the orthorhombic TiTaMo2 (001) surface (space group Cmcm, no. 63) (film thickness 9.0 Å) was studied in r²SCAN+SOC, where its density of states within about 0.2 eV of the Fermi energy equals 0.967 states/eV per atom.